Simulation summary

Task: estimate the r²SCAN+rVV10 result for the ligand transfer F* + B(CH3)3 → CH3* + BF(CH3)2, which hands CH3 to a top Si atom (originally bonded to 3 O and 1 F) on amorphous SiO2 with 4.1 F per nm² (1.45 nm² cell) (remark: one patch of a glass that a learned potential made; the surface is metastable, as it has a lower form).
Answer: new C–Si bond length in the product 1.83 Å